Simulation summary

γ-Ca$_2$GeO$_4$ was studied in HSE06, on the structure from r2SCANh, where its high-frequency dielectric constant (HSE06) equals 2.86.

Hf$_5$MnZn$_4$ (P4/mmm, No. 123) was studied in DFT-r2SCAN, where its modulus of rigidity equals 64 GPa and its modulus of elasticity equals 165 GPa.

SrZnGe (P$\bar{6}$m2, No. 187) was studied in DFT-r2SCAN, where its majority-minus-minority spin polarisation of the current equals 0.00 %, its smallest unscreened plasma frequency for any polarisation direction equals 1.85 eV, its maximum plasma frequency over all directions equals 3.05 eV, its ρλ product equals 35.0 10⁻¹⁶ Ω m², its resistivity × electron MFP, best axis equals 29.9 10⁻¹⁶ Ω m² and its resistivity–mean free path product along the least favorable axis equals 52.8 10⁻¹⁶ Ω m².

Within DFT-r2SCAN, HoGeSi (Cmcm) is found to have a formation energy from the elements of -0.60 eV/atom.

A (321)-oriented surface of TiW$_7$ (Im$\bar{3}$m, No. 229) was studied in DFT-r2SCAN, where its surface formation energy equals 3.71 J m-2.

Within DD-RSH-CAM with spin-orbit coupling, ZnCN2 (I-42d) is found to have a computed E$_g$^dir − E$_g$ (DD-RSH-CAM) of 0.44 eV.

Li$_2$Sn$_2$Se$_3$ (R$\bar{3}$m, No. 166) (temperature: 600, bands: hse06, carriers: electrons, doping: 19) was studied in r2SCAN's bands fitted to HSE06's (with spin-orbit coupling), where its energy gap E$_g$ of the band structure used, at the HSE06+SOC level equals 0.68 eV.

Cd$_2$Sn$_2$AsP$_3$ (C2, No. 5) was studied in strained cells' levels (r2SCAN, without spin-orbit coupling), where its hole deformation potential Ξ$_h$ equals 1.4 eV.

Ga2GeSe (I-42d) was studied in G0W0 with spin-orbit coupling, where its computed bandgap equals 1.05 eV.

Within DFT-r2SCAN, a (100)-oriented surface of VW$_2$Mo$_2$ (C2/m, No. 12) is found to have a surface formation energy of 3.38 J m-2.

Within DFT-r2SCAN, La$_2$BiN (P4/nmm, No. 129) is found to have a computed bandgap of 0.00 eV.

Within r2SCAN+U, delafossite CuGaO$_2$ is found to have a formation energy from the elements of -1.60 eV/atom.